When substitutional Fe in diamond cubic silicon (charge 0, spin 2, about Cs symmetry, nucleus: Si with 3 Si at 2.34 to 2.36 Å and 1 Fe at 2.44 Å, 2.44 Å from the atom with the most spin) is calculated with r2SCAN on HSE06 geometries, the spin-up minus spin-down electron count in the atom's Voronoi cell is -0.041 electrons.
We ran DD-PBE0 on HSE06 geometries on a Cu-for-Zr substitution in monoclinic zirconia (P21/c) (charge 0, spin 1/2, about C1 symmetry, nucleus: Zr with 7 O at 2.04 to 2.27 Å, 4.74 Å from the atom with the most spin) and found that its spin-up minus spin-down electron count in the atom's Voronoi cell is 0.001 electrons.
We ran HSE on a Ga-for-Sn substitution in cassiterite (tin dioxide) (charge +1, spin 1, about C2v symmetry, nucleus: Sn with 6 O at 2.01 to 2.19 Å, 2.19 Å from the atom with the most spin, mean of 2 alike) and found that its spin-up minus spin-down electron count in the atom's Voronoi cell is -0.006 electrons, its PAW-sphere s spin population of the atom is -0.003 electrons, its l = 1 component of the spin population in the atom's PAW sphere is -0.006 electrons, its d contribution to the site's PAW-sphere spin magnetisation is -0.002 electrons and its f component of the site's PAW-sphere spin magnetisation is 0.001 electrons.
When the N interstitial in cubic diamond (carbon) (charge 0, spin 1/2, about C2v symmetry, nucleus: C with 4 C at 1.56 to 1.60 Å, 2.54 Å from the atom with the most spin, mean of 2 alike) is calculated with r2SCAN on HSE06 geometries, the spin-up minus spin-down electron count in the atom's Voronoi cell is 0.007 electrons.
When a P-for-O substitution in baddeleyite-type hafnium oxide (charge +2, spin 1/2, on the O site with 3 Hf at a mean 2.08 Å, about C1 symmetry, nucleus: Hf with 6 O at 2.03 to 2.27 Å and 1 P at 2.82 Å, 2.82 Å from the atom with the most spin) is calculated with r2SCAN on HSE06 geometries (remark: this charge is never the stable one), the spin-up minus spin-down electron count in the atom's Voronoi cell is 0.080 electrons.
When interstitial Au in alpha-quartz SiO2 (P3221) (charge 0, spin 1/2, about C1 symmetry, nucleus: Au with 4 O at 2.33 to 2.65 Å and 1 Si at 2.42 Å, part of the defect and with the most spin) is calculated with DD-PBE0 on HSE06 geometries (remark: this charge is never the stable one), the spin-up minus spin-down electron count in the atom's Voronoi cell is 0.429 electrons.
When the complex formed by a F-for-C substitution and a vacancy on the Si sublattice in 4H-silicon carbide (4H polytype, charge 0, spin 1/2, on the hexagonal site of C and the quasi-cubic site of Si, about C1 symmetry, nucleus: Si with 4 C at 1.83 to 1.90 Å, 1.83 Å from the atom with the most spin, the 2nd highest in isotropic coupling's size of 3 such) is calculated with DD-PBE0 on HSE06 geometries, the spin-up minus spin-down electron count in the atom's Voronoi cell is 0.004 electrons.
We ran r2SCAN on HSE06 geometries on the complex formed by a Ge-for-Si substitution and a vacancy on the Si sublattice in beta-silicon nitride (P63/m) (charge -1, spin 1/2, about C1 symmetry, nucleus: N with 1 N at 1.48 Å, 1 Si at 1.76 Å and 1 Ge at 1.80 Å, part of the defect, 4.04 Å from the atom with the most spin) and found that its spin-up minus spin-down electron count in the atom's Voronoi cell is -0.001 electrons.
We ran r2SCAN on HSE06 geometries on a vacancy on the As sublattice in cubic gallium arsenide (charge 0, spin 1/2, about Cs symmetry, nucleus: Ga with 3 As at 2.50 to 2.63 Å and 1 Ga at 2.90 Å, 3.59 Å from the atom with the most spin, mean of 2 alike) (remark: this charge is never the stable one) and found that its spin-up minus spin-down electron count in the atom's Voronoi cell is 0.042 electrons.
We ran HSE on the H interstitial in hexagonal lanthanum oxide (P-3m1) (charge 0, spin 1/2, about D3d symmetry, nucleus: La with 7 O at 2.37 to 2.74 Å and 1 H at 2.74 Å, 2.74 Å from the atom with the most spin, mean of 6 alike) (remark: this charge is never the stable one) and found that its spin-up minus spin-down electron count in the atom's Voronoi cell is -0.004 electrons and its d contribution to the site's PAW-sphere spin magnetisation is -0.004 electrons.
When a vacancy on the P sublattice in cubic gallium phosphide (charge +2, spin 1/2, about C3v symmetry, nucleus: Ga with 4 P at 2.35 to 2.40 Å, 3.66 Å from the atom with the most spin, mean of 6 alike) is calculated with DD-PBE0 on HSE06 geometries (remark: this charge is never the stable one), the spin-up minus spin-down electron count in the atom's Voronoi cell is 0.006 electrons.
We ran HSE on a vacancy on the Si sublattice in sinoite (disilicon dinitride oxide) (charge -1, spin 1/2, about C1 symmetry, nucleus: Si with 1 O at 1.63 Å and 3 N at 1.72 to 1.73 Å, 3.7 Å from the atom with the most spin) (remark: this charge is never the stable one) and found that its spin-up minus spin-down electron count in the atom's Voronoi cell is 0.001 electrons and its d contribution to the site's PAW-sphere spin magnetisation is 0.001 electrons.
We ran PBEsol on HSE06 geometries on interstitial P in zinc-blende indium phosphide (charge +2, spin 1/2, about C3v symmetry, nucleus: In with 4 P at 2.55 to 2.57 Å, 5.76 Å from the atom with the most spin) (remark: this charge is never the stable one) and found that its spin-up minus spin-down electron count in the atom's Voronoi cell is 0.012 electrons.
When a C-for-Al substitution in α-alumina (charge 0, spin 1/2, about C3 symmetry, nucleus: Al with 6 O at 1.76 to 2.19 Å, 2.95 Å from the atom with the most spin, mean of 3 alike) is calculated with PBEsol on HSE06 geometries, the spin-up minus spin-down electron count in the atom's Voronoi cell is 0.004 electrons.
When Mn on In's site in bixbyite In2O3 (Ia-3) (charge 0, spin 2, on the In site with 6 O at a mean 2.19 Å, about C2 symmetry, nucleus: In with 6 O at 2.10 to 2.23 Å, 3.87 Å from the atom with the most spin, mean of 2 alike) is calculated with PBEsol on HSE06 geometries, the spin-up minus spin-down electron count in the atom's Voronoi cell is 0.006 electrons.
When a vacancy of O in rutile TiO2 (P42/mnm) (charge 0, spin 1, about C1 symmetry, nucleus: Ti with 6 O at 2.00 to 2.03 Å, with the most spin) is calculated with r2SCAN on HSE06 geometries, the spin-up minus spin-down electron count in the atom's Voronoi cell is 0.485 electrons.
When the complex formed by a B-for-Ge substitution and a vacancy on the Si sublattice in zinc-blende SiGe (an ordered alloy, charge -1, spin 1, about C3v symmetry, nucleus: Si with 4 Ge at 2.40 to 2.41 Å, 6.2 Å from the atom with the most spin, mean of 6 alike) is calculated with DD-PBE0 on HSE06 geometries (remark: the ground state is unsure), the spin-up minus spin-down electron count in the atom's Voronoi cell is 0.019 electrons.
We ran r2SCAN on HSE06 geometries on a vacancy on the Hf sublattice in hafnon (hafnium silicate) (charge -1, spin 1/2, about C1 symmetry, nucleus: Si with 4 O at 1.63 Å, 3.45 Å from the atom with the most spin) (remark: this charge is never the stable one) and found that its spin-up minus spin-down electron count in the atom's Voronoi cell is 0.000 electrons.